Task: estimate the transition-state theory on r²SCAN+rVV10 result for HfCl4 adsorbed on a full inhibitor layer of methanesulfonic acid (bound by MeSO3H + OH* → CH3SO3* + H2O; 3.4 per nm²), less one molecule per cell, on amorphous SiO₂ with 4.1×10¹⁴ OH/cm² (surface cell area 1.45 nm², p = 10 Pa) (remark: not checked against measurements; one patch of a glass that a learned potential made; the slab has a lower form; with estimated vibrations).
Answer: log10 of the equilibrium fractional coverage by the intact molecule at 250 °C, ignoring reactions -1.9